Computed values

OH-terminated α-cristobalite SiO<sub>2</sub>(101), 4.9 single SiOH/nm², reaction O-AlMe2* + H → O-AlMe(CH2)* + H2 (hydrogen abstraction by a radical; following O-H* + AlMe3 → O-AlMe2* + CH4; the grafted Al is bonded to one O and one OH of the surface), surface cell area 1.63 nm² / ωB97M-V//r2SCAN+rVV10 (remark: not checked against measurements) / adsorption energy of the reactant before it reacts (negative values mean binding) 0.07 eV / reaction energy ΔE, separated reactants → separated products -0.11 eV / reaction energy to the adsorbed product state, referenced to the separated reactants, before desorption -0.20 eV / desorption energy E<sub>des</sub> (gaseous product) 0.08 eV
(111) face of silicon capped with hydrogen atoms, reaction Si3H8(g) + H* → SiH3* + Si2H6(g) (exchange with a surface group; the molecule's Si atom gives one of its own H atoms to the leaving group, and takes the surface's) at a surface Si atom, surface cell area 1.15 nm² / ωB97M-V//r2SCAN+rVV10 (remark: not checked against measurements) / adsorption energy of the reactant before it reacts (negative values mean binding) -0.39 eV / reaction energy ΔE, separated reactants → separated products -0.30 eV / reaction energy to the adsorbed product state, referenced to the separated reactants, before desorption -0.62 eV / desorption energy E<sub>des</sub> (gaseous product) 0.32 eV
Si(001)-(2×1)-H surface, reaction SiCl2(g) + H* → SiHCl2* (insertion in a surface bond) at a surface Ge atom next to Ge, surface cell area 2.36 nm² / RPBE//r2SCAN+rVV10 (remark: not checked against measurements) / adsorption energy of the reactant before it reacts (negative values mean binding) 0.21 eV / E<sub>rxn</sub> (product vs. separated reactants) -1.22 eV
(0001) face of beta-Si<sub>3</sub>N<sub>4</sub> carrying 6.0 NH<sub>2</sub> and 6.0 NH groups per square nanometer, etch step (*N)2(*NH)SiH + HF(g) → (*N)2SiHF···*NH2 (HF adding across the Si-N back bond (to *NH)), 1.50 nm² supercell / RPBE//r2SCAN+rVV10 (remark: not checked against measurements) / ΔE<sub>ads</sub> prior to reaction (< 0 when bound) -0.47 eV / energy of reaction (infinitely separated reactants to product) 0.46 eV / reaction energy at the most favourable site found (product relative to separated reactants) 0.37 eV
hydroxylated monoclinic ZrO2(001), with 7.5 bridging OH per nm², reaction O-H* + HfCp(NMe2)3 → O-Hf(C5H5)(NMe2)2* + HNMe2 (first ligand exchange), 1.07 nm² surface cell / HSE06-D3(BJ)//r2SCAN+rVV10 (remark: not checked against measurements; a ligand has slipped in that state) / ΔE<sub>ads</sub> of the pre-reaction complex (negative when bound) -1.58 eV
otherwise H-saturated Ge(001)(2×1), reaction NH3(g) → NH2* + H* (dissociative adsorption) at the two atoms of one dimer (bare Ge and bare Ge), surface cell area 2.56 nm² / rev-vdW-DF2//r2SCAN+rVV10 (remark: not checked against measurements) / adsorption energy of the reactant before it reacts (negative values mean binding) -0.97 eV / E<sub>rxn</sub> (product vs. separated reactants) -0.76 eV
hydroxylated monoclinic HfO<sub>2</sub>(-111) surface with terminal and bridging OH densities of 2.3 and 2.3 nm⁻², respectively, reaction O-Hf(C5H5)(NMe2)2* + O3 → O-Hf(NMe2)2(C5H5O3)* (oxidant's insertion; following O-H* + HfCp(NMe2)3 → O-Hf(C5H5)(NMe2)2* + HNMe2; the grafted Hf is bonded to two O of the surface), surface cell area 1.31 nm² / ωB97M-V//r2SCAN+rVV10 (remark: not checked against measurements) / adsorption energy of the reactant before it reacts (negative values mean binding) -0.08 eV / E<sub>rxn</sub> (product vs. separated reactants) -1.29 eV
H-covered 4H-SiC(000-1) with bilayer steps, apart from the reacting sites, reaction SiCl2(g) + CH3* → CH2(SiHCl2)* (insertion in a surface bond) at a surface Si atom at a step's edge, H on an adjacent Si, 2.62 nm² surface cell / ωB97M-V//r2SCAN+rVV10 (remark: not checked against measurements) / adsorption energy of the reactant before it reacts (negative values mean binding) -0.61 eV / E<sub>rxn</sub> (product vs. separated reactants) -1.80 eV